Simulation summary

With GGA-PBEsol, we obtain for B₄NbNi₂RuTa₂(011) surface (Pmm2, no. 25) (spin-unpolarized) a surface energy per unit area of 3.3 J m⁻².